{"compound": "gas-phase reaction CH3CH(CH3)NC(CH3)NC(CH3)CH3 → CH3CH(CH3)NCCH2 + CH3C(CH3)NH", "method": "ωB97M-V//PBE0-D3(BJ)", "remark": "not checked against measurements", "reaction enthalpy ΔrH at T = 298 K [kJ mol⁻¹]": 127.0}
{"compound": "splitting of adsorbed CH2CHCCH into adsorbed CHCHCCH and one hydrogen adatom on the silicon-terminated (10-11) plane of hexagonal MoSi2", "method": "harmonic transition-state theory on r2SCAN+rVV10//rev-vdW-DF2", "remark": "the same calculation in rev-vdW-DF2 missed its lab check on barriers; a much lower path may exist", "log10 of the forward rate constant in s⁻¹ at 200 °C": 1.9, "log10 of the forward rate constant in s⁻¹ at 300 °C": 3.9, "log10 of the forward rate constant in s⁻¹ at 400 °C": 5.2, "log10 of the reverse rate coefficient in s⁻¹ per surface site at 300 °C, for unit coverages of the reacting species": 3.3, "log10 of the fraction of gas-phase collisions with the surface that lead to reaction at 300 °C": 0.0}